Simulation summary

At the PBEsol (partly with r2SCAN force constants) + T-matrix and Boltzmann transport level, interstitial Mg in cubic BAs (space group F-43m) (charge +2, no free-carrier scattering, 1e20 defects/cm³) (remark: the same calculation in r2SCAN missed its lab check on dopants that give free carriers; from a small supercell, whose images affect the defect strongly) shows a thermal conductivity (lattice part, 200 K) of 244 W/(m·K), a thermal conductivity (lattice part, 400 K) of 134 W/(m·K) and a thermal conductivity (lattice part, 600 K) of 102 W/(m·K).
According to LAK ΔSCF on r2SCAN geometries, an In atom (with a share of the trapped electrons; neighbours O at 2.15, 2.21 and 2.26 Å; nearest metal Zn at 3.05 Å; 1.56 Å from the defect) at an O vacancy (charge 0; the missing O was bonded to 2 In and 1 Zn; nearest metals In at 1.6 Å, In at 1.9 Å, Zn at 3.4 Å, Zn at 3.4 Å and Zn at 3.5 Å) in low-density amorphous InGaZnO4 (5.53 g/cm³) (remark: not checked against measurements; a learned potential made the glass) has an indium 3d core-level binding energy minus its mean value in the film without defects of -0.14 eV.
At the r2SCAN level, Ag interstitial in a-TaN (optimized from starting points in the largest free-volume pockets, avg. over sites) (remark: not checked against measurements; a learned potential made the glass; the glass settled further at some sites) shows a solution energy with bulk silver as the reference state of 1.65 eV.
According to r2SCAN+rVV10, (2,4-dimethylpentadienyl)(ethylcyclopentadienyl)ruthenium adsorbed on a full inhibitor layer of butanethiol (bound by BuSH → C4H9S* + ½ H2; 5.7 per nm²) on bare Ru(0001) surface (1.57 nm² supercell) (remark: not checked against measurements) has a molecular adsorption energy (negative if bound) of -0.54 eV.